DFT results

Q: What does PBEsol give for tetragonal ZnLa₂BaSe₅ (No. 140)?
A: The directionally averaged hole effective mass (harmonic mean) is 0.541 m_0, the Hill shear modulus is 27.71 GPa, the VRH-averaged elastic modulus E is 70.99 GPa, the second-order elastic constant C11 is 85.73 GPa and the second-order elastic constant C12 is 38.90 GPa.

Q: What does r2SCAN+D3(BJ)-ATM give for monoclinic NbCa₂N₃ (No. 15)?
A: The directionally averaged hole effective mass (harmonic mean) is 0.585 m_0.

Task: estimate the PBEsol result for monoclinic ordered K₀.₄Li₀.₆I (No. 12).
Answer: directionally averaged hole effective mass (harmonic mean) 0.870 m_0, Hill shear modulus 6.79 GPa, VRH-averaged elastic modulus E 17.47 GPa, isotropic Poisson ratio (VRH) 0.287 and polycrystalline longitudinal sound velocity 2.493 km s⁻¹

Q: What does r²SCAN give for monoclinic InCdAgS₃ (No. 8) (remark: doubtful)?
A: The directionally averaged hole effective mass (harmonic mean) is 0.981 m_0.

Q: What does PBEsol give for orthorhombic MgSiAsP (No. 24)?
A: The directionally averaged hole effective mass (harmonic mean) is 0.281 m_0, the Hill shear modulus is 29.34 GPa, the VRH-averaged elastic modulus E is 76.99 GPa, the isotropic Poisson ratio (VRH) is 0.312 and the polycrystalline longitudinal sound velocity is 5.989 km s⁻¹.

Task: estimate the PBEsol result for trigonal InSnRbCl₆ (No. 149) (remark: doubtful).
Answer: directionally averaged hole effective mass (harmonic mean) 6.649 m_0

Q: What does optB88-vdW give for CaBi2ZrO6 (R-3) (remark: doubtful)?
A: The directionally averaged hole effective mass (harmonic mean) is 1.483 m_0.

Q: What does r2SCAN+D3(BJ)-ATM give for Li2MgBr2Cl2 (Cmmm) (remark: doubtful)?
A: The directionally averaged hole effective mass (harmonic mean) is 0.893 m_0.

Q: What does r²SCAN give for rhombohedral ZnAgSH (No. 166)?
A: The directionally averaged hole effective mass (harmonic mean) is 0.554 m_0.

Q: What does PBEsol give for rhombohedral Al₃Ga₃InP₇ (No. 160)?
A: The directionally averaged hole effective mass (harmonic mean) is 0.342 m_0, the Hill shear modulus is 45.76 GPa, the VRH-averaged elastic modulus E is 115.8 GPa, the second-order elastic constant C11 is 150.9 GPa and the second-order elastic constant C12 is 51.43 GPa.

Q: What does r²SCAN give for rhombohedral InCsC₂S₆ (No. 148)?
A: The directionally averaged hole effective mass (harmonic mean) is 1.471 m_0.

Task: estimate the TASK result for tetragonal CdZn₂BeS₄ (No. 111).
Answer: directionally averaged hole effective mass (harmonic mean) 0.506 m_0

Task: estimate the mBEEF result for rhombohedral ZrLa₂SrO₆ (No. 146).
Answer: directionally averaged hole effective mass (harmonic mean) 2.269 m_0

Q: What does WC give for monoclinic Sn₂Te₅ (No. 12)?
A: The directionally averaged hole effective mass (harmonic mean) is 0.117 m_0.

Task: estimate the PBEsol result for orthorhombic GaLaSe₂ (No. 31).
Answer: directionally averaged hole effective mass (harmonic mean) 0.303 m_0, Hill shear modulus 38.00 GPa, VRH-averaged elastic modulus E 95.02 GPa, isotropic Poisson ratio (VRH) 0.250 and polycrystalline longitudinal sound velocity 4.235 km s⁻¹

Task: estimate the WC result for tetragonal Ga₃CuP₂Se₂ (No. 115).
Answer: directionally averaged hole effective mass (harmonic mean) 0.190 m_0, Hill shear modulus 36.96 GPa, VRH-averaged elastic modulus E 95.38 GPa, second-order elastic constant C11 132.0 GPa and second-order elastic constant C12 34.45 GPa

Task: estimate the r2SCAN+D4 result for rhombohedral BeRb₂Cs₂AsP (No. 160).
Answer: directionally averaged hole effective mass (harmonic mean) 1.493 m_0

Q: What does PBEsol give for monoclinic Cd₃Mg₂Se₂S₃ (No. 8)?
A: The directionally averaged hole effective mass (harmonic mean) is 0.405 m_0, the Hill shear modulus is 16.62 GPa, the VRH-averaged elastic modulus E is 45.32 GPa, the highest Γ-point phonon frequency of the simulation cell is 338.5 cm^-1, the excess enthalpy over a mechanical mixture of Cm Mg₂Cd₃Se₅ and Cm Mg₂Cd₃S₅ is 2.949 meV/atom and the isotropic Poisson ratio (VRH) is 0.364.

Task: estimate the PBEsol result for rhombohedral Mg₂GeZn₂O₅ (No. 160).
Answer: directionally averaged hole effective mass (harmonic mean) 2.604 m_0

Q: What does vdW-DF2 give for rhombohedral ZnPSe₃ (No. 148)?
A: The directionally averaged hole effective mass (harmonic mean) is 0.803 m_0.

Q: What does LDA give for trigonal Sr₂CaSb₂ (No. 164) (remark: doubtful: the gap is so narrow that the bands may be inverted)?
A: The directionally averaged hole effective mass (harmonic mean) is 0.246 m_0.

Task: estimate the PBEsol result for orthorhombic CsNO₂ (No. 44) (remark: doubtful).
Answer: directionally averaged hole effective mass (harmonic mean) 2.623 m_0

Q: What does LDA give for cubic In₂ZnMgF₆ (No. 225)?
A: The directionally averaged hole effective mass (harmonic mean) is 1.374 m_0.

Q: What does PBEsol give for monoclinic K₅H₄F (No. 12) (remark: doubtful)?
A: The directionally averaged hole effective mass (harmonic mean) is 1.758 m_0.